Calculated properties

ordered MgSe0.8Te0.2 (I-4m2) by GGA-PBEsol -> bulk modulus 45 GPa
Y3PbGeSi2 (P-1) by PET-OMAD-S (machine-learned potential) -> bulk modulus 74 GPa
AlGa3Te10 (P1) by rVV10 (remark: doubtful: it relaxed to a cell whose proportions differ from the given one's by over 8%) -> bulk modulus 22 GPa
Ni7Ca3SiGe (R3m) by GGA-PBEsol -> bulk modulus 110 GPa